A two-dimensional structure of Ga2TeSe (isotropic in-plane strain of +2%) was studied in GGA-PBEsol, where its mean distance to the nearest neighbour equals 2.517 Å, its height between the outermost atoms equals 4.818 Å, its shortest distance from Se to its first shell of neighbours equals 2.538 Å and its longest distance from Se to its first shell of neighbours equals 2.538 Å.
Within GGA-PBEsol, LiAgCuS2 (space group C2/m) (at the lattice parameters of LiAgCuSe2) is found to have a mean distance to the nearest neighbour of 2.537 Å and a mean distance from the S site to its 6 nearest neighbours of 2.566 Å.
A sheet of Bi2Te2S (+3.6% uniaxial strain along a shortest lattice vector, other dimensions held) was studied in GGA-PBE, where its mean distance to the nearest neighbour equals 3.040 Å, its height between the outermost atoms equals 6.954 Å, its shortest distance from Bi to its first shell of neighbours equals 3.028 Å and its longest distance from Bi to its first shell of neighbours equals 3.071 Å.
vacancy-ordered double perovskite cesium platinum iodide (at the lattice parameters of Rb2PtI6) was studied in r2SCAN meta-GGA, where its mean distance to the nearest neighbour equals 2.991 Å and its mean distance from the Cs site to its 12 nearest neighbours equals 4.025 Å.